Compound  Space group  System  Functional  Density of states at the Fermi level [states/(eV atom)]
CoSi2  Fm-3m  randomly placed Zn atoms on Co sites, 2.9 per 100 lattice sites, or 9% of the Co sites  PBEsol  0.26